{"formula": "bare Ru(10-10)", "case": "reaction aniline → C6H6N* + H* (by C-H scission), 0.92 nm² cell", "xc": "optB88-vdW//r²SCAN+rVV10", "remark": "r2SCAN+rVV10 missed its lab check on barriers; its electronic state is in doubt; r2SCAN+rVV10's magnetism here may be an artefact", "activation barrier (from the adsorbed state) [eV]": 0.36, "transition-state energy (relative to the separated reactants) [eV]": -2.25}
{"formula": "amorphous multicomponent oxide with In, Ga and Zn cations in a mole ratio of 2:2:1", "case": "O atom (bonded to 2 In and 1 Ga at 1.88 to 2.06 Å), defect-free quenched configuration #5", "xc": "DFT-r2SCAN", "remark": "such values missed their lab check; a learned potential made the glass", "quadrupole coupling C_Q of ¹⁷O [MHz]": 5.65, "field-gradient asymmetry η": 0.12}
{"formula": "Ta", "sg": "Im-3m", "case": "Au on Ta's site next to a vacancy of Ta, in the lowest form on its migration path", "xc": "DFT-PBEsol", "remark": "this method missed its lab check", "relaxation volume [Å³]": -9.5}
{"formula": "CoCp(CO)2 adsorbed on fluorinated monoclinic HfO2(001), with 7.6 bridging F per nm²", "case": "undissociated, 0.95 molecules/nm²", "xc": "r²SCAN+rVV10", "remark": "not checked against measurements; one of several forms of this termination; the surface is metastable, as it has a lower form", "adsorption energy (negative if bound) [eV]": -1.08}
{"formula": "the transition state of the gas-phase reaction HF + SiCl(OSiH3)3 → HCl + SiF(OSiH3)3", "case": "singlet path; second reactant: a molecular model of a chloride; surface modeled: silica", "xc": "ωB97X-D3(BJ)", "magnitude of the imaginary frequency [cm-1]": 260, "total Hirshfeld charge on the first reactant's atoms [e]": 0.10}
{"formula": "aqueous cleavage of the Si-H bond of Si(SiH3)(PH2)(OH)-H (a cluster model of silicon with phosphorus) by OH⁻", "case": "3 additional explicit water molecules, 1 M etchant, associative mechanism", "xc": "ωB97M-V/C-PCM//B3LYP-D4", "remark": "this method missed its lab check", "Gibbs energy barrier at 25 °C (largest rise from the reactants or any minimum reached first) [kJ/mol]": 51.7, "log10 of the Eyring rate per bond in s⁻¹ (25 °C, 1 mol/L of etchant)": 3.7}
{"formula": "hydroxylated rutile SnO2(110), with 4.7 terminal OH and 4.7 bridging OH per nm², after replacing 9.3 OH per nm² by F", "case": "1.29 nm² slab cell", "xc": "rev-vdW-DF2//r²SCAN+rVV10", "remark": "sensitive to the slab's thickness", "shift of the vacuum level from the unmodified surface (against the potential deep in the slab) [eV]": 2.48}
{"formula": "amorphous multicomponent oxide with In, Ga and Zn cations in a mole ratio of 2:1:2", "case": "O atom (bonded to 2 In and 1 Zn; 3.10 Å from the defect) at interstitial H (charge -1; as a hydroxyl; nearest metals Zn at 2.3 Å, In at 2.5 Å, Zn at 2.5 Å, In at 2.6 Å and Ga at 2.7 Å)", "xc": "HSE06 on r²SCAN geometries", "remark": "such values missed their lab check; a learned potential made the glass; it may ionize in a larger cell; metals trap two of the electrons, and in HSE06 such forms are almost never as stable as charge +1; includes a lasting rearrangement of the glass", "quadrupole coupling C_Q of ¹⁷O [MHz]": 4.47}
{"formula": "Cu2O(100) with 5.6 bridging OH per nm² (a model of copper's native oxide)", "case": "reaction Hf(NMe2)4 → Hf(NMe2)3* + NMe2* (Hf(NMe2)4 = tetrakis(dimethylamido)hafnium) at a full inhibitor layer of 3-hexyne (bound by hexyne + H* → C6H11*; 2.8 per nm²), less one molecule per cell,, 1.43 nm² cell", "xc": "r²SCAN+rVV10", "remark": "an unconfirmed saddle", "Bader charge of the reacting Cu atom at the transition state [e]": 0.70, "Bader charge of the reacting O atom at the transition state [e]": -1.29, "Bader charge of the reacting Hf atom at the transition state [e]": 2.44, "Bader charge of the reacting N atom at the transition state [e]": -1.15}
{"formula": "gas-phase reaction YCp2(tBu) → YCp2 + tBu", "xc": "ωB97M(2)//PBE0-D3(BJ)", "remark": "not checked against measurements", "bond dissociation enthalpy at 298 K [kJ/mol]": 240.5}
{"formula": "polar orthorhombic (Pca21) Hf0.5Zr0.5O2 with Zn on 6.25% of the cation sites and compensating vacancies on 3.12% of the O sites", "case": "zero stress, single Hf15Zr15Zn2O62 SQS, homogeneous polarization switching via the tetragonal phase", "xc": "r²SCAN+rVV10", "volume per cation site (at the transition state) [Å³]": 33.28, "calculated band gap (at the transition state) [eV]": 4.2}
{"formula": "amorphous SiOCN with 11% H (modelled as Si40O40N18C10H14)", "case": "one Xe atom, at one cell's lowest site, centred 2.95 Å from the nearest atom of the undisturbed glass, closest contact Xe to H 2.97 Å, at rest", "xc": "r²SCAN+rVV10", "remark": "the glass is a bond-switching model", "Bader charge of Xe [e]": 0.02, "largest displacement of an atom of the glass [Å]": 0.97, "strain energy of the glass [eV]": 0.00}
{"formula": "orthorhombic antipolar ZrO2 (space group No. 61, Pbca) containing beryllium on 6.25% of its cation sites and charge-balancing oxygen vacancies on 3.12% of its O sites", "case": "stress-free, Zr30Be2O62 SQS supercell, one configuration", "xc": "HSE06 on r²SCAN+rVV10 geometries", "remark": "not checked against measurements", "energy relative to the polar Pca21 phase [meV per formula unit]": 4.7}
{"formula": "amorphous Al2O3 with 7.2 OH per nm²", "case": "reaction OH* + ethanedithiol → C2H5S2* + H2O (ethanedithiol = 1,2-ethanedithiol), 1.11 nm² cell", "xc": "ωB97M-V//r²SCAN+rVV10", "remark": "not checked against measurements; one patch of a glass that a learned potential made; the slab has a lower form", "reaction energy (from the separated reactants to the adsorbed products) [eV]": -0.76, "reaction energy (from the separated reactants to the separated products) [eV]": -0.22, "desorption energy of the gaseous product [eV]": 0.54}
{"formula": "oxygen vacancy near the interface of silicon (001) with HfO2", "case": "in a-HfO2 at a distance of 0.3 Å from interface 1, where the upper Si(001) surface meets HfO2, position coordinated to 1 Hf and 2 Si", "xc": "TASK", "remark": "one site in one model; shallow levels aren't counted; the defect moves or rebonds away from this site; a nearby site is lower", "stable charge across the gap of Si [e]": 0.00}
{"formula": "gas-phase reaction Bi(tBu)3 → BiH(tBu)2 + Me2C=CH2", "xc": "CCSD(T)//PBE0-D3(BJ)", "remark": "not checked against measurements", "reaction enthalpy at 298 K [kJ/mol]": 77.5}